## porous carbon-doped oxide (SiCOH) with a methyl-to-silicon ratio of 2:3 (Si27C18O45H54 supercell), reaction Si-O + NH3 → Si-NH2 + H-O of one molecule with one Si-O bond, for one reaction site picked to give a low-energy product, where O joining 2 Si at 138° is displaced from Si bonded to 3 O and 1 C, breaking a 1.63 Å bond
rev-vdW-DF2 on r2SCAN+rVV10 geometries results
remark: not checked against measurements; the glass is a bond-switching model
relative energy ΔE of the reactant complex (free gas + empty glass = 0): -0.33 eV

## amorphous Si36N22C28H54 (SiCN:H, [H] = 39 at.%), reaction Si-H + H2 → Si-H + H2 of one molecule with one Si-H bond, at a representative 1.48 Å Si–H bond, with the attacked Si coordinated by 1 H, 1 N and 2 C, and the leaving H by 1 Si
r2SCAN on r2SCAN+rVV10 geometries results
remark: not checked against measurements; the glass is a bond-switching model
relative energy ΔE of the reactant complex (free gas + empty glass = 0): -0.05 eV